First-principles data

DFT (r2SCAN) run on cubic AlF3, neutral interstitial Li (Li_i), 32-atom cell, F-rich finished: formation energy = 2.77 eV
DFT-PBEsol run on InSb-I, (1 1 0) slab, 4.7 Å film finished: valence band maximum below the vacuum level = 4.71 eV; vs experimental value: ionisation energy = 4.77 eV (single crystal, (110) face, photoelectric threshold)
DFT-PBEsol run on AuCuSn2 (P-3m1, #164), (11-20) slab, 8.5 Å film finished: workfunction = 4.56 eV
DFT-PBE run on Si5C3 (P-43m, #215) finished: volume per atom = 12.6 Å3/atom
PBE+D3(BJ) run on H2Al2SO3, neutral S vacancy defect (v_S) in a sheet, 32-atom cell (remark: doubtful) finished: EA = 1.28 eV
DFT-PBE run on InGa2P3 (I-4m2, #119) finished: computed widest band gap in the vicinity of the Fermi level = 1.388 eV, computed HOMO-LUMO gap = 1.388 eV
DFT (r2SCAN) run on alpha-Ta2C, (10-10) slab, 5.4 Å film finished: workfunction = 3.66 eV
PBE+D3 run on BiSbS3 (R3m, #160), 2D sheet, 2 layers (remark: doubtful) finished: EA = 5.20 eV
DFT-PBEsol run on Pt8GeSi3 (C2/m, #12) finished: heat of formation = -0.66 eV per atom
DFT-PBE run on In2CS (P3m1, #156) (remark: without LO-TO splitting) finished: highest Γ-point phonon frequency = 500 cm⁻¹
rVV10 run on TeSe5 (C2) finished: volume per atom = 28.2 Å3/atom
DFT-PBEsol run on In2ScGaO6 (R3, #146) finished: unit cell dimension a = 5.324 Å, lattice parameter c = 14.15 Å
DFT-PBE run on GaAl4As5 (Imm2, #44), neutral Al vacancy defect (v_Al) (site 1 of 2), 30-atom cell, from the pure elements finished: formation energy = 3.89 eV
DFT-PBEsol run on IrNiGe2 (P21/m), (010) surface, 7.2 Å film finished: workfunction = 4.76 eV
DFT-PBEsol run on BeTiB (P-6m2, #187), (11-20) slab, 9.8 Å film (remark: doubtful: it includes the strain energy of another functional's geometry) finished: γ_surf = 3.51 J/m^2
PBE+D3(BJ) run on Al4Se3S (P3m1, #156) finished: unit cell dimension a = 3.686 Å, lattice parameter c = 16.21 Å